First-principles data

[RPBE on rescaled r2SCAN geometries] Ru (space group P63/mmc), Al-N pair (Al on Ru's site and interstitial N), supercell size: 96 sites (remark: not checked against measurements; the interaction reaches far, so further shells and periodic images may matter; only an order of magnitude, with no vibrational entropy): common logarithm of the equilibrium pair formation constant at 100 °C (pairs over the product of unbound solutes, each normalised per host atom, at infinite dilution) = 5.5, common logarithm of the equilibrium pair formation constant at 400 °C (pairs over the product of unbound solutes, each normalised per host atom, at infinite dilution) = 3.4